DFT-r2SCAN run on near-interface hydrogen interstitial in SiO2/Si(001) model 2, bonded to 2 Si (charge +1) or 1 Si (charge -1), 0.1 Å into Si from interface 2 (remark: one site in one model; one charge is only metastable; its depth differs with its charge; the same calculation in HSE06 missed its lab check) finished: 0/-1 CTL with respect to the VBM of Si = 0.88 eV